DFT results

| crystal | system | functional | remark | result |
|---|---|---|---|---|
| the reaction CH3OH* → CH2OH* + H* on Mo(110) | - | harmonic transition-state theory on r2SCAN+rVV10//rev-vdW-DF2 | the same calculation in rev-vdW-DF2 missed its lab check on barriers | lg(k_fwd/s⁻¹) at 200 °C 6.0; lg(k_fwd/s⁻¹) at 300 °C 7.0; lg(k_fwd/s⁻¹) at 400 °C 7.7; log10 of the site-normalized backward rate constant in s⁻¹ at unit coverages, 300 °C 0.9; reactive sticking coefficient at 300 °C (log10) -1.0 |
| the reaction CH3C(O)NC* → CH2C(O)NC* + H* on Ru(10-15) | - | harmonic transition-state theory on optB88-vdW//rev-vdW-DF2 | the same calculation in rev-vdW-DF2 missed its lab check on barriers | lg(k_fwd/s⁻¹) at 200 °C 8.0; lg(k_fwd/s⁻¹) at 300 °C 8.8; lg(k_fwd/s⁻¹) at 400 °C 9.3; log10 of the site-normalized backward rate constant in s⁻¹ at unit coverages, 300 °C 6.8 |
| the reaction CH* → C* + H* on Rh(111) precovered with 6.0 I per nm² | 1.01 nm² cell | harmonic transition-state theory on optB88-vdW//rev-vdW-DF2 | the same calculation in rev-vdW-DF2 missed its lab check on clean surfaces' barriers | lg(k_fwd/s⁻¹) at 200 °C -0.5; lg(k_fwd/s⁻¹) at 300 °C 2.0; lg(k_fwd/s⁻¹) at 400 °C 3.7; log10 of the site-normalized backward rate constant in s⁻¹ at unit coverages, 300 °C 7.7 |
| decomposition of surface-bound SiHF to surface-bound SiH and fluorine adatom on Ir(111) | - | harmonic transition-state theory on RPBE//rev-vdW-DF2 | - | lg(k_fwd/s⁻¹) at 200 °C -0.8; lg(k_fwd/s⁻¹) at 300 °C 1.5; lg(k_fwd/s⁻¹) at 400 °C 3.1; log10 of the site-normalized backward rate constant in s⁻¹ at unit coverages, 300 °C 11.8 |
| bond cleavage in I2* to give 2 I* at the tetragonal MoSi2(112) surface terminated by Si atoms | - | harmonic transition-state theory on optB88-vdW//rev-vdW-DF2 | the same calculation in rev-vdW-DF2 missed its lab check on barriers; the saddle is mainly another motion than the bond's breaking | lg(k_fwd/s⁻¹) at 200 °C 11.8; lg(k_fwd/s⁻¹) at 300 °C 11.9; lg(k_fwd/s⁻¹) at 400 °C 11.9; log10 of the site-normalized backward rate constant in s⁻¹ at unit coverages, 300 °C -5.2; reactive sticking coefficient at 300 °C (log10) 0.0 |